According to DFT (r2SCAN), a Ga atom (bonded to 4 O; 3.11 Å from the defect) at an O vacancy (charge +2; the missing O was bonded to 2 Ga and 1 Zn; nearest metals Zn at 2.5 Å, Ga at 2.9 Å, Ga at 2.9 Å, Zn at 2.9 Å and Ga at 3.1 Å) in a-GaZnO (Ga:Zn = 1:1) (remark: not checked against measurements; a learned potential made the glass; includes a lasting rearrangement of the glass; without the cell's charged background, about 0.2 eV higher per unit of positive charge; with the core hole its sign may differ) has an initial-state Ga 1s binding-energy shift (relative to its element's mean in the defect-free film) of 0.01 eV and an initial-state Ga 1s binding-energy shift (relative to the same atom without the defect) of 0.02 eV.
At the DFT (r2SCAN) level, a Ga atom (bonded to 4 O; 2.76 Å from the defect) at interstitial H (charge +1; as a hydroxyl; nearest metals Zn at 2.6 Å, Ga at 2.8 Å, In at 2.8 Å, In at 2.8 Å and Ga at 2.9 Å) in amorphous InGaZnO_x (In/Ga/Zn molar ratio 2/1/3) (remark: not checked against measurements; a learned potential made the glass; includes a lasting rearrangement of the glass; without the cell's charged background, about 0.2 eV higher per unit of positive charge; with the core hole its sign may differ) shows an initial-state Ga 1s binding-energy shift (relative to its element's mean in the defect-free film) of -0.43 eV and an initial-state Ga 1s binding-energy shift (relative to the same atom without the defect) of -0.12 eV.
According to DFT (r2SCAN), a Ga atom (with a share of the trapped electrons; neighbours O at 1.87, 1.88 and 1.93 Å; nearest metal Ga at 2.40 Å; 1.57 Å from the defect) at an O vacancy (charge 0; the missing O was bonded to 3 Ga; nearest metals Ga at 1.4 Å, Ga at 1.6 Å, Ga at 2.6 Å, Ga at 3.3 Å and Ga at 3.3 Å) in a-GaZnO (Ga:Zn = 5:1) (remark: not checked against measurements; a learned potential made the glass; includes a lasting rearrangement of the glass; with the core hole its sign may differ) has an initial-state Ga 1s binding-energy shift (relative to its element's mean in the defect-free film) of 0.05 eV and an initial-state Ga 1s binding-energy shift (relative to the same atom without the defect) of -0.03 eV.
According to DFT (r2SCAN), a Ga atom (bonded to 5 O; 2.70 Å from the defect) at an O vacancy holding two H (charge +2; as one H on metal and a hydroxyl; the missing O was bonded to 3 Ga; nearest metals Ga at 1.5 Å, Zn at 2.9 Å, Ga at 3.0 Å, Ga at 3.0 Å and Ga at 3.0 Å) in amorphous InGaZnO_x (In/Ga/Zn molar ratio 1/4/1) (remark: not checked against measurements; a learned potential made the glass; includes a lasting rearrangement of the glass; without the cell's charged background, about 0.2 eV higher per unit of positive charge; with the core hole its sign may differ) has an initial-state Ga 1s binding-energy shift (relative to its element's mean in the defect-free film) of 0.17 eV and an initial-state Ga 1s binding-energy shift (relative to the same atom without the defect) of 0.39 eV.
At the DFT (r2SCAN) level, a Ga atom (bonded to 4 O; 3.73 Å from the defect) at an O vacancy holding two H (charge +2; as one H on metal and a hydroxyl; the missing O was bonded to 1 In and 2 Ga; nearest metals Ga at 1.8 Å, Ga at 1.9 Å, In at 2.5 Å, Ga at 3.2 Å and Ga at 3.6 Å) in a-InGaO (In:Ga = 1:5) (remark: not checked against measurements; a learned potential made the glass; without the cell's charged background, about 0.2 eV higher per unit of positive charge; with the core hole its sign may differ) shows an initial-state Ga 1s binding-energy shift (relative to its element's mean in the defect-free film) of -0.08 eV and an initial-state Ga 1s binding-energy shift (relative to the same atom without the defect) of 0.13 eV.